Within DFT-r2SCAN, LiScPtAl (F-43m) is found to have a colour CIELAB (L*) of 74, a colour CIELAB (a*) of -10, a colour CIELAB (b*) of -1 and a colour CIELAB (C*) of 10. Within DFT-r2SCAN, monoclinic BaZn₂ (C2/c, monoclinic) is found to have a colour CIELAB (L*) of 80, a colour CIELAB (a*) of -1, a colour CIELAB (b*) of -5 and a colour CIELAB (C*) of 5. trigonal La₃Sb₂Te (P3̄m1, trigonal) was studied in r²SCAN+rVV10, where its colour CIELAB (L*) equals 66, its colour CIELAB (a*) equals -2, its colour CIELAB (b*) equals -1 and its colour CIELAB (C*) equals 2. Within DFT-r2SCAN, orthorhombic Ni₃P (Pnma, orthorhombic) is found to have a colour CIELAB (L*) of 78, a colour CIELAB (a*) of 1, a colour CIELAB (b*) of 12 and a colour CIELAB (C*) of 12. Within DFT-r2SCAN, trigonal AgAl₂ (P3m1, trigonal) is found to have a colour CIELAB (L*) of 91, a colour CIELAB (a*) of 1, a colour CIELAB (b*) of 1 and a colour CIELAB (C*) of 1. Within DFT-r2SCAN, orthorhombic Sr₂SnSi₂ (Cmmm, orthorhombic) is found to have a colour CIELAB (L*) of 69, a colour CIELAB (a*) of 3, a colour CIELAB (b*) of -5 and a colour CIELAB (C*) of 6. Within DFT-r2SCAN, BaPdPtSn (R3m) is found to have a colour CIELAB (L*) of 75, a colour CIELAB (a*) of -1, a colour CIELAB (b*) of 9 and a colour CIELAB (C*) of 9. tetragonal Ba₂Pt₄SnAs₃ (P4̄m2, tetragonal) was studied in DFT-r2SCAN, where its colour CIELAB (L*) equals 74, its colour CIELAB (a*) equals -1, its colour CIELAB (b*) equals 11 and its colour CIELAB (C*) equals 11. Within r²SCAN+rVV10, cubic Ba₆In₂NF (Fm3̄m, cubic) is found to have a colour CIELAB (L*) of 68, a colour CIELAB (a*) of -1, a colour CIELAB (b*) of 5 and a colour CIELAB (C*) of 5. La4SiSe2S (P2/m) was studied in r²SCAN+rVV10, where its colour CIELAB (L*) equals 58, its colour CIELAB (a*) equals 3, its colour CIELAB (b*) equals 1 and its colour CIELAB (C*) equals 3. Within DFT-r2SCAN, tetragonal La₂Pt₄SnSb₃ (P4̄m2, tetragonal) is found to have a colour CIELAB (L*) of 76, a colour CIELAB (a*) of -3, a colour CIELAB (b*) of 6 and a colour CIELAB (C*) of 6. Within DFT-r2SCAN, HoNi4B (P6/mmm) is found to have a colour CIELAB (L*) of 83, a colour CIELAB (a*) of 0.00, a colour CIELAB (b*) of 3 and a colour CIELAB (C*) of 3. tetragonal Sc₄ZrGa₅ (P4/mmm, tetragonal) was studied in DFT-r2SCAN, where its colour CIELAB (L*) equals 76, its colour CIELAB (a*) equals 0.00, its colour CIELAB (b*) equals -1 and its colour CIELAB (C*) equals 1. monoclinic NiSnAs (P2₁/c, monoclinic) was studied in DFT-r2SCAN, where its colour CIELAB (L*) equals 81, its colour CIELAB (a*) equals 3, its colour CIELAB (b*) equals -1 and its colour CIELAB (C*) equals 3. Within DFT-r2SCAN, TiNi2Pd (P4/mmm) is found to have a colour CIELAB (L*) of 85, a colour CIELAB (a*) of -1, a colour CIELAB (b*) of -1 and a colour CIELAB (C*) of 2. orthorhombic Sr₂PtRhN₂ (Pmmm, orthorhombic) was studied in DFT-r2SCAN, where its colour CIELAB (L*) equals 66, its colour CIELAB (a*) equals 12, its colour CIELAB (b*) equals -2 and its colour CIELAB (C*) equals 12. hexagonal Ag₃In₄ (P6/mmm, hexagonal) was studied in DFT-r2SCAN, where its colour CIELAB (L*) equals 93, its colour CIELAB (a*) equals 1, its colour CIELAB (b*) equals 0.00 and its colour CIELAB (C*) equals 1. Within DFT-r2SCAN, orthorhombic Sr₃Mg₂Au₃In (Amm2, orthorhombic) is found to have a colour CIELAB (L*) of 82, a colour CIELAB (a*) of 1, a colour CIELAB (b*) of 4 and a colour CIELAB (C*) of 4. Within DFT-r2SCAN, tetragonal Y₂CoAu (P4/mmm, tetragonal) is found to have a colour CIELAB (L*) of 73, a colour CIELAB (a*) of -1, a colour CIELAB (b*) of 6 and a colour CIELAB (C*) of 6. Within r²SCAN+rVV10, monoclinic La₄SnBiTe₂ (P2/m, monoclinic) is found to have a colour CIELAB (L*) of 66, a colour CIELAB (a*) of -2, a colour CIELAB (b*) of 2 and a colour CIELAB (C*) of 3. orthorhombic PdSnSe₂ (Pmn2₁, orthorhombic) was studied in DFT-r2SCAN, where its colour CIELAB (L*) equals 75, its colour CIELAB (a*) equals 0.00, its colour CIELAB (b*) equals -3 and its colour CIELAB (C*) equals 3. Within DFT-r2SCAN, AgGa4Al5 (C2/m) is found to have a colour CIELAB (L*) of 96, a colour CIELAB (a*) of 0.00, a colour CIELAB (b*) of 1 and a colour CIELAB (C*) of 1. hexagonal Sc₃Ni₂CuZn₃ (P6̄2m, hexagonal) was studied in DFT-r2SCAN, where its colour CIELAB (L*) equals 80, its colour CIELAB (a*) equals -2, its colour CIELAB (b*) equals 1 and its colour CIELAB (C*) equals 2. Within DFT-r2SCAN, ZrPd4Sb (Cmmm) is found to have a colour CIELAB (L*) of 76, a colour CIELAB (a*) of 1, a colour CIELAB (b*) of 0.00 and a colour CIELAB (C*) of 1.